HfOsGe [P-62m], r2SCAN structure by LAK => Fermi velocity averaged over the Fermi surface 5.73 ×10⁵ m/s
coincidence interface of Cu(111) with Ti(0001), near-coincidence match 4:3, rotated through 30°, Ti layer strained in plane by -0.6% and -0.6% by DFT-PBEsol (remark: not checked against measurements; an idealized interface) => Wcl inside Cu (interfacial Cu layer stays attached) 3.06 J/m2
amorphous Ga2O3, O atom (bonded to 2 Ga; to 3 Ga without the defect; 3.74 Å from the defect) at interstitial H (charge -1; as a hydroxyl; nearest metals Ga at 2.4 Å, Ga at 2.4 Å, Ga at 2.8 Å, Ga at 3.0 Å and Ga at 3.3 Å) by DFT-r2SCAN (remark: not checked against measurements; a learned potential made the glass; metals trap two of the electrons, and in HSE06 such forms are almost never as stable as charge +1; includes a lasting rearrangement of the glass; without the cell's charged background, about 0.2 eV higher per unit of positive charge; with the core hole its sign may differ) => initial-state oxygen 1s core-electron binding energy minus its mean value in the film without defects -0.45 eV, initial-state O 1s core-level shift (CLS) from the same atom's binding energy in the pristine structure -0.88 eV
gas-phase reaction Zr(OtBu)4 + H2O → Zr(OH)(OtBu)3 + tBuOH by transition-state theory on PBE0-D3(BJ) (remark: not checked against measurements; the saddle lies below the separated products; the reactants first form a complex; the barrier from the reactants' complex may be much higher) => lg(k′/s⁻¹) at 200 °C and 100 Pa coreactant partial pressure, pseudo-first-order 0.9, lg(k′/s⁻¹) at 300 °C and 100 Pa coreactant partial pressure, pseudo-first-order 0.7, lg(k′/s⁻¹) at 400 °C and 100 Pa coreactant partial pressure, pseudo-first-order 0.6
gaseous Rh(thd)⁺, doublet, cation of: (2,2,6,6-tetramethyl-3,5-heptanedionato)rhodium by ωB97X-D3(BJ) => Hirshfeld charge q(Rh) 0.76 e, Hirshfeld charge on the 2,2,6,6-tetramethyl-3,5-heptanedionato ligand 0.24 e, spin population (Hirshfeld) of the rhodium atom 0.98, Hirshfeld spin population on the 2,2,6,6-tetramethyl-3,5-heptanedionato ligand 0.02
N-adsorbed Al(110) (θ = 1.1 N/nm², initially adsorbate-free surface), reaction NH3(g) → N(surface) + 3/2 H2(g), 0.90 nm² surface cell by RPBE//r2SCAN+rVV10 (remark: r2SCAN+rVV10 missed its lab check) => average ΔE of reaction over the coverage range from zero to the present coverage 0.11 eV
the reaction (EtCp)* + O* → cyclo[C(CHCH3)CHCHCHCH]* + OH* on Mo(110) by RPBE//rev-vdW-DF2 (remark: not checked against measurements) => ΔE of reaction with adsorbates at infinite separation 0.85 eV
Al at the fcc Cu Σ27(115)[1-10] symmetric tilt grain boundary, area per solute atom of 1.00 nm² by DFT-PBEsol (remark: only its sign in r2SCAN was checked against measurements) => Rice-Wang change in work of separation per solute atom, solute at its most stable site on either fracture surface (negative if embrittling) -0.05 eV
interstitial oxygen in amorphous indium gallium oxide (In:Ga = 2:1), site geometry at q = 0: peroxide, O(1)–In 2.26, 2.35 Å, O(2)–Ga 1.93 Å, O(2)–In 2.21, 2.40 Å by DFT-HSE06 (remark: a learned potential made the glass; not checked against measurements, and a related check on crystals missed; a single hole may be bound too weakly; one site in one model; includes a lasting rearrangement of the glass) => (1-/2-) charge transition level below the CBM 1.33 eV, (1-/2-) charge transition level above the VBM 1.24 eV
Y-Ta co-doped m-Hf0.5Zr0.5O2 (P21/c), 12.5 cat% Y and 12.5 cat% Ta, stress-free, Hf12Zr12Y4Ta4O64 SQS supercell, one configuration by r2SCAN+rVV10 => εr^S (static, mean) 19.4, minimum principal static dielectric constant (clamped, constant strain) 15.6, second-largest principal static permittivity at constant strain 20.3, ε_max^S (static, largest principal value) 22.1
formation of V(CH3O)(OH)Cl3 from VOCl3 and CH3OH via gas-phase addition by transition-state theory with Eckart tunneling on PW6B95-D3(BJ)//ωB97X-D3(BJ) (remark: not checked against measurements; may be far slower at low pressure) => log10(k∞/cm³ molecule⁻¹ s⁻¹) at 100 °C -29.8, log10(k∞/cm³ molecule⁻¹ s⁻¹) at 200 °C -26.7, log10(k∞/cm³ molecule⁻¹ s⁻¹) at 300 °C -24.5, log10(k∞/cm³ molecule⁻¹ s⁻¹) at 400 °C -23.0
pre-reaction complex of the gas-phase protolysis BCl3 + (CH3)2NNH2 → BCl2NHN(CH3)2 + HCl, total electron spin 0 by ωB97X-D3(BJ) => length of the B–Cl bond that is cleaved in the reaction 1.84 Å, Mayer bond order of the B–Cl bond broken in the reaction 1.10, length of the H–N bond that is cleaved in the reaction 1.02 Å, Mayer bond order of the H–N bond broken in the reaction 0.96, separation of the boron and nitrogen atoms between which the reaction forms a bond 1.66 Å, MBO of the B–N bond that forms in the reaction 0.79